With DFT-LDA, we obtain for polar orthorhombic (Pca21) HfO2 with Gd on 6.25% of the cation sites and compensating vacancies on 1.56% of the O sites ((111) film at -2% biaxial strain, one quasi-random Hf30Gd2O63 cell, uniform polarization reversal through the tetragonal structure) (remark: not checked against measurements) an energy barrier for polarization reversal of 54.3 meV per formula unit, an energy difference between the reversed and initial states at fixed dopant positions of 25.6 meV per formula unit and a ½ΔP on switching, c-axis component of 54.1 μC cm⁻². Calculations on the GeH2(GeH3)-GeH3 + HO2⁻ reaction (aqueous Ge-Ge oxidation, cluster model of Ge) (single-step oxidation in 1 M etchant, 2 extra water molecules treated explicitly) with ωB97M-V/SMD//B3LYP-D4 (remark: this method missed its lab check; ωB97M-V's barriers for Ge and SiGe are far above those from measured etch rates) yield a gas-phase electronic contribution to the activation free energy at 25 °C of -26.6 kJ/mol, an implicit solvation contribution to the free energy barrier at 25 °C of 94.2 kJ/mol, a zero-point energy contribution to the Gibbs free energy of activation at 25 °C of 3.2 kJ/mol, a thermal enthalpy term in the activation free energy at 25 °C of 1.0 kJ/mol and an entropy correction (-TΔS) to the Gibbs activation energy at 25 °C of 50.1 kJ/mol.